## PbGeSn2S3Se (Pm)
WC results
remark: doubtful: it includes the strain energy of another functional's geometry
E_mix (ref. Pb2Sn2S3Se and Ge2Sn2S3Se, both Pm): 16.97 meV per atom